Calculated properties

regular As-As bond with added H and F near the interface of Al2O3 on As-terminated In0.5Ga0.5As(001), distance from interface 1 1.2 Å, within In$_{0.5}$Ga$_{0.5}$As, upper (001) face ending in As and adjoining Al$_2$O$_3$ by DFT (r2SCAN) (remark: one site in one model; this method missed its lab check) => As-H bond length, charge state 0 1.512 Å, arsenic–hydrogen harmonic stretching wavenumber, charge state 0 2155 cm^-1, anharmonic As-H stretch wavenumber, charge state 0 2063 cm^-1, harmonic ω(As-D) at charge state 0 1534 cm^-1, As-D stretch frequency including anharmonicity, defect charge 0 1488 cm^-1